Calculated properties

## the gas-phase abstraction Rh(Me-amd)(CO)2 + Br → Rh(CH3NC(CH2)NCH3)(CO)2 + HBr, Me-amd: N,N'-dimethylacetamidinate
transition-state theory with Eckart tunneling on PBE0-D3(BJ)//ωB97X-D3(BJ) results
remark: not checked against measurements; the pair may be trapped as a complex
base-10 logarithm of the limiting high-pressure rate constant k∞ in cm³ molecule⁻¹ s⁻¹ at 100 °C: -15.3
base-10 logarithm of the limiting high-pressure rate constant k∞ in cm³ molecule⁻¹ s⁻¹ at 200 °C: -14.7
base-10 logarithm of the limiting high-pressure rate constant k∞ in cm³ molecule⁻¹ s⁻¹ at 300 °C: -14.2
base-10 logarithm of the limiting high-pressure rate constant k∞ in cm³ molecule⁻¹ s⁻¹ at 400 °C: -13.8

## gas-phase proton-transfer reaction BBr(OCH3)2 + CH3OH → B(OCH3)3 + HBr
transition-state theory with Eckart tunneling on PW6B95-D3(BJ)//ωB97X-D3(BJ) results
remark: the same calculation in ωB97M-V missed its lab check on rates; overstated, as the saddle lies below the reactants
base-10 logarithm of the limiting high-pressure rate constant k∞ in cm³ molecule⁻¹ s⁻¹ at 100 °C: -16.5
base-10 logarithm of the limiting high-pressure rate constant k∞ in cm³ molecule⁻¹ s⁻¹ at 200 °C: -16.2
base-10 logarithm of the limiting high-pressure rate constant k∞ in cm³ molecule⁻¹ s⁻¹ at 300 °C: -16.0
base-10 logarithm of the limiting high-pressure rate constant k∞ in cm³ molecule⁻¹ s⁻¹ at 400 °C: -15.8

## protonolysis reaction AlF3 + CH3C(O)OH → Al(CH3C(O)O)F2 + HF in the gas phase
transition-state theory with Eckart tunneling on r²SCAN-D4//ωB97X-D3(BJ) results
remark: the same calculation in ωB97M-V missed its lab check on rates; in ωB97M-V at 300 °C it's limited by collisions, so only an upper bound; overstated, as the saddle lies below the reactants; the pair may be trapped as a complex
base-10 logarithm of the limiting high-pressure rate constant k∞ in cm³ molecule⁻¹ s⁻¹ at 100 °C: -9.4
base-10 logarithm of the limiting high-pressure rate constant k∞ in cm³ molecule⁻¹ s⁻¹ at 200 °C: -9.4
base-10 logarithm of the limiting high-pressure rate constant k∞ in cm³ molecule⁻¹ s⁻¹ at 300 °C: -9.5
base-10 logarithm of the limiting high-pressure rate constant k∞ in cm³ molecule⁻¹ s⁻¹ at 400 °C: -9.8

## gas-phase proton-transfer reaction BBr3 + (CH3)2NNH2 → BBr2NHN(CH3)2 + HBr
transition-state theory with Eckart tunneling on CCSD(T)//ωB97X-D3(BJ) results
remark: the same calculation in ωB97M-V missed its lab check on rates; overstated, as the saddle lies below the reactants; its basis overbinds saddles with such heavy atoms, so the barrier is probably too low
base-10 logarithm of the limiting high-pressure rate constant k∞ in cm³ molecule⁻¹ s⁻¹ at 100 °C: -14.6
base-10 logarithm of the limiting high-pressure rate constant k∞ in cm³ molecule⁻¹ s⁻¹ at 200 °C: -14.8
base-10 logarithm of the limiting high-pressure rate constant k∞ in cm³ molecule⁻¹ s⁻¹ at 300 °C: -14.9
base-10 logarithm of the limiting high-pressure rate constant k∞ in cm³ molecule⁻¹ s⁻¹ at 400 °C: -14.9

## gas-phase proton-transfer reaction PtF6 + HCl → PtClF5 + HF
transition-state theory with Eckart tunneling on CCSD(T)//ωB97X-D3(BJ) results
remark: the same calculation in ωB97M-V missed its lab check on rates; a large T1 diagnostic; overstated, as the saddle lies below the reactants; strong spin-orbit coupling is left out; its basis overbinds saddles with such heavy atoms, so the barrier is probably too low
base-10 logarithm of the limiting high-pressure rate constant k∞ in cm³ molecule⁻¹ s⁻¹ at 100 °C: -13.3
base-10 logarithm of the limiting high-pressure rate constant k∞ in cm³ molecule⁻¹ s⁻¹ at 200 °C: -12.8
base-10 logarithm of the limiting high-pressure rate constant k∞ in cm³ molecule⁻¹ s⁻¹ at 300 °C: -12.4
base-10 logarithm of the limiting high-pressure rate constant k∞ in cm³ molecule⁻¹ s⁻¹ at 400 °C: -12.2

## gas-phase formation of SiBrF3 and BBr2F from SiF4 and BBr3 via ligand exchange
transition-state theory with Eckart tunneling on ωB97M-V//ωB97X-D3(BJ) results
remark: not checked against measurements
base-10 logarithm of the limiting high-pressure rate constant k∞ in cm³ molecule⁻¹ s⁻¹ at 100 °C: -29.8
base-10 logarithm of the limiting high-pressure rate constant k∞ in cm³ molecule⁻¹ s⁻¹ at 200 °C: -26.5
base-10 logarithm of the limiting high-pressure rate constant k∞ in cm³ molecule⁻¹ s⁻¹ at 300 °C: -24.3
base-10 logarithm of the limiting high-pressure rate constant k∞ in cm³ molecule⁻¹ s⁻¹ at 400 °C: -22.8

## the gas-phase ligand exchange VOCl3 + SiH2I2 → VOCl2I + SiH2ClI
transition-state theory with Eckart tunneling on PBE0-D3(BJ)//ωB97X-D3(BJ) results
remark: not checked against measurements
base-10 logarithm of the limiting high-pressure rate constant k∞ in cm³ molecule⁻¹ s⁻¹ at 100 °C: -27.7
base-10 logarithm of the limiting high-pressure rate constant k∞ in cm³ molecule⁻¹ s⁻¹ at 200 °C: -25.1
base-10 logarithm of the limiting high-pressure rate constant k∞ in cm³ molecule⁻¹ s⁻¹ at 300 °C: -23.4
base-10 logarithm of the limiting high-pressure rate constant k∞ in cm³ molecule⁻¹ s⁻¹ at 400 °C: -22.2

## gas-phase formation of Hf(C2H5)2Cl2 and Zn(C2H5)Cl from Hf(C2H5)Cl3 and Zn(C2H5)2 via ligand exchange
transition-state theory with Eckart tunneling on ωB97M-V//ωB97X-D3(BJ) results
remark: not checked against measurements; a lower saddle may exist; part of the path wasn't followed, so the barrier may be higher; overstated, as the saddle lies below the reactants
base-10 logarithm of the limiting high-pressure rate constant k∞ in cm³ molecule⁻¹ s⁻¹ at 100 °C: -16.3
base-10 logarithm of the limiting high-pressure rate constant k∞ in cm³ molecule⁻¹ s⁻¹ at 200 °C: -16.3
base-10 logarithm of the limiting high-pressure rate constant k∞ in cm³ molecule⁻¹ s⁻¹ at 300 °C: -16.2
base-10 logarithm of the limiting high-pressure rate constant k∞ in cm³ molecule⁻¹ s⁻¹ at 400 °C: -16.2

## gas-phase protolysis of Ir(hfac)(CO)2 by HI to IrI(CO)2 + H(hfac), Hhfac: hexafluoroacetylacetone (enol), hfac: hexafluoroacetylacetonate
transition-state theory with Eckart tunneling on r²SCAN-D4//ωB97X-D3(BJ) results
remark: the same calculation in ωB97M-V missed its lab check on rates; a far lower saddle may exist
base-10 logarithm of the limiting high-pressure rate constant k∞ in cm³ molecule⁻¹ s⁻¹ at 100 °C: -16.5
base-10 logarithm of the limiting high-pressure rate constant k∞ in cm³ molecule⁻¹ s⁻¹ at 200 °C: -15.9
base-10 logarithm of the limiting high-pressure rate constant k∞ in cm³ molecule⁻¹ s⁻¹ at 300 °C: -15.6
base-10 logarithm of the limiting high-pressure rate constant k∞ in cm³ molecule⁻¹ s⁻¹ at 400 °C: -15.3

## gas-phase proton-transfer reaction Ru(OH)2Cl2 + H2O → Ru(OH)3Cl + HCl
transition-state theory with Eckart tunneling on ωB97M-V//ωB97X-D3(BJ) results
remark: this method missed its lab check on rates; overstated, as the saddle lies below the reactants
base-10 logarithm of the limiting high-pressure rate constant k∞ in cm³ molecule⁻¹ s⁻¹ at 100 °C: -13.0
base-10 logarithm of the limiting high-pressure rate constant k∞ in cm³ molecule⁻¹ s⁻¹ at 200 °C: -13.1
base-10 logarithm of the limiting high-pressure rate constant k∞ in cm³ molecule⁻¹ s⁻¹ at 300 °C: -13.2
base-10 logarithm of the limiting high-pressure rate constant k∞ in cm³ molecule⁻¹ s⁻¹ at 400 °C: -13.3

## CoCl2 + SiHCl3 → Co(SiCl3)Cl + HCl (silylation, gas phase)
transition-state theory with Eckart tunneling on PW6B95-D3(BJ)//ωB97X-D3(BJ) results
remark: not checked against measurements
base-10 logarithm of the limiting high-pressure rate constant k∞ in cm³ molecule⁻¹ s⁻¹ at 100 °C: -29.6
base-10 logarithm of the limiting high-pressure rate constant k∞ in cm³ molecule⁻¹ s⁻¹ at 200 °C: -26.1
base-10 logarithm of the limiting high-pressure rate constant k∞ in cm³ molecule⁻¹ s⁻¹ at 300 °C: -23.8
base-10 logarithm of the limiting high-pressure rate constant k∞ in cm³ molecule⁻¹ s⁻¹ at 400 °C: -22.1

## the gas-phase protolysis GeH4 + CH3SH → GeH3SCH3 + H2
transition-state theory with Eckart tunneling on PBE0-D3(BJ)//ωB97X-D3(BJ) results
remark: the same calculation in ωB97M-V missed its lab check on rates
base-10 logarithm of the limiting high-pressure rate constant k∞ in cm³ molecule⁻¹ s⁻¹ at 100 °C: -38.9
base-10 logarithm of the limiting high-pressure rate constant k∞ in cm³ molecule⁻¹ s⁻¹ at 200 °C: -33.7
base-10 logarithm of the limiting high-pressure rate constant k∞ in cm³ molecule⁻¹ s⁻¹ at 300 °C: -30.0
base-10 logarithm of the limiting high-pressure rate constant k∞ in cm³ molecule⁻¹ s⁻¹ at 400 °C: -27.4